r²SCAN gives CsAgF5 (C2/m, no. 12) a lowest Γ-point phonon frequency excluding acoustic modes (imaginary reported as negative) of 53.05 cm^-1.

r²SCAN+D3(BJ) gives TiSe2 (P63mc, no. 186) (+0.8% (0001) biaxial strain) a lattice strain perpendicular to the (0001) planes of -0.442 %.

PET-OMAD-S (machine-learned potential) predicts that Sc3N2S (Immm) has a cell volume per atom of 13.1 Å³/atom.

GGA-PBEsol gives Nb6MoRh (Cmmm, no. 65) an E_f of -0.18 eV atom⁻¹.

r²SCAN predicts that Cu2InGaS4 (I-42m) has a lowest Γ-point phonon frequency excluding acoustic modes (imaginary reported as negative) of 72.72 cm^-1, a κl,avg (300 K) of 8.559 W m-1 K-1, a κL (⊥ c, 300 K) of 8.912 W m-1 K-1, a lattice thermal conductivity in the c direction at 300 K of 7.854 W m-1 K-1 and an isotropic average of the lattice thermal conductivity tensor at 300 K in the absence of isotopic disorder of 8.604 W m-1 K-1.

GGA-PBEsol predicts that HfV5Sn2 (P-4m2) has an E_f of -0.07 eV atom⁻¹.

PET-MAD-S 1.6 (machine-learned potential) gives La6Sb2AsTe3 (C2/m) a cell volume per atom of 33.6 Å³/atom.

PET-OMAD-S (machine-learned potential) gives PdAl2Se4 (I-42m, no. 121) a K0 of 36 GPa.

DFT-LDA predicts that Na2PbI4 (Cmmm) has a computed band gap of 2.65 eV.

GAM predicts that Rh2As (Fm-3m, no. 225) has an E_f of -0.37 eV atom⁻¹.

GW (G₀W₀@HSE06) predicts that InGa2AlP4 (P3m1) (on the lattice of InGa2AlAs4) has a computed band gap of 1.78 eV.

HSE predicts that CrB-type WB (uniaxial [010] strain of -1.2%) has a computed band gap of 0.00 eV. Experiment gives unstrained WB (β, orthorhombic Bf CrB-type, Cmcm) a band gap of 0 eV (metallic, no gap).